First-principles data

crystal	space group	system	theory	average outward displacement of the defect's nearest neighbors [Å]	largest displacement of a host atom [Å]
rhombohedral CuFeMn2O6	R3, rhombohedral	neutral missing Cu atom, 40 atoms/cell	PBEsol	0.051	0.132
Ti3WAl8	Amm2	neutral Al vacancy (next to 8 Al, 2 Ti and 2 W), 36-atom cell	r²SCAN	-0.022	0.096
rhombohedral CdHgS2	R3m, rhombohedral	neutral missing Cd atom, 28 atoms/cell	r²SCAN	-0.121	0.184
rhombohedral SnGe9	R3m, rhombohedral	neutral missing Ge atom (site 7 of 9), 30 atoms/cell	PBEsol	-0.400	0.429
monoclinic In5Al3N8	Cm, monoclinic	neutral missing In atom (site 3 of 5), 32 atoms/cell	PBEsol	0.124	0.182
trigonal Hf2TiNb3N6	P3m1, trigonal	neutral missing N atom (site 3 of 6), 48 atoms/cell	r²SCAN	-0.003	0.061
trigonal Ga3AlP2As2	P3m1, trigonal	neutral P-on-Ga antisite (next to 4 As), 32 atoms/cell	PBEsol	0.033	0.050
SiGe	P1	neutral Si vacancy (site 4 of 4), 32-atom cell	PBEsol	-0.538	1.990
rhombohedral Ge7SeTe6	R3, rhombohedral	neutral Ge-on-Te antisite (site 2 of 2), 28 atoms/cell	r²SCAN	-0.215	0.315
monoclinic GeSi3	Cm, monoclinic	neutral missing Si atom (site 1 of 9), 36 atoms/cell	PBE	-0.135	0.427
trigonal W3MoS4Te4	P3m1, trigonal	neutral missing Te atom (site 2 of 4), 36 atoms/cell	rev-vdW-DF2	-0.193	0.222
tetragonal GeS2	P42/nmc, tetragonal	neutral missing Ge atom, 24 atoms/cell	PBE+D3(BJ)	-0.306	1.712
Sc4AlN5	C2/m	neutral Sc vacancy (site 1 of 2), 30-atom cell	PBE	0.127	0.164
L21 Ru2FeSn	-	neutral Sn-on-Ru antisite, 32 atoms/cell	PBEsol	0.102	0.138
tetragonal SrCu2Sb2	P4/nmm, tetragonal	neutral missing Cu atom (4-fold site), 30 atoms/cell	PBEsol	-0.018	0.055
triclinic Ta2NbCN2	P1, triclinic	neutral missing Nb atom, 36 atoms/cell	PBE	0.078	0.129
tetragonal Ni3Fe	I4/mmm, tetragonal	neutral missing Ni atom (site 1 of 2), 32 atoms/cell	PBE	-0.025	0.055
MgPtO2	R-3m	neutral Pt vacancy, 28-atom cell	PBE	0.048	0.135
hexagonal WSe2	P63/mmc, hexagonal	neutral Se-on-W antisite, (0001)-oriented, in-plane biaxial strain of -1.2%, supercell size 24 atoms	PBE+D3(BJ)	0.082	0.154
trigonal ScInAlN3	P3m1, trigonal	neutral missing Al atom, 24 atoms/cell	LDA	0.142	0.171
rhombohedral Al5PAs4	R3m, rhombohedral	neutral missing Al atom (site 5 of 5), 30 atoms/cell	PBE	-0.144	0.203
orthorhombic GeSi3O8	Cmmm, orthorhombic	neutral missing Si atom (site 1 of 2), 24 atoms/cell	PBE	0.124	0.172
trigonal Ta2VC3	P-3m1, trigonal	neutral missing C atom (next to 3 Ta and 3 V), 24 atoms/cell	PBE	0.070	0.118
monoclinic HfTaNbN3	P21/m, monoclinic	neutral missing Ta atom, 24 atoms/cell	PBEsol	0.070	0.252
rhombohedral HfZrC2	R-3m, rhombohedral	neutral missing Zr atom, 28 atoms/cell	r²SCAN	0.118	0.119
monoclinic ZnSnAsP	Cc, monoclinic	neutral P-on-Sn antisite, 32 atoms/cell	r²SCAN	-0.179	0.246
trigonal Hf3TaSe7Te	P3m1, trigonal	neutral missing Se atom (site 2 of 7), 36 atoms/cell	PBE+D3(BJ)	0.403	0.441
orthorhombic MoCr2Si6	C222, orthorhombic	neutral missing Mo atom, 36 atoms/cell	PBEsol	-0.085	0.129
Ti2CN	P4/mmm	neutral C vacancy, 32-atom cell	PBE	0.091	0.097
hexagonal BaTiO3	P63/mmc	neutral O vacancy (site 2 of 2), 30-atom cell	PBE	0.137	0.166
rhombohedral Sc2GaAlO6	R3, rhombohedral	neutral missing Al atom, 40 atoms/cell	PBEsol	0.231	0.288
hexagonal TiWCS	P-6m2, hexagonal	neutral missing W atom, 32 atoms/cell	PBEsol	-0.035	0.144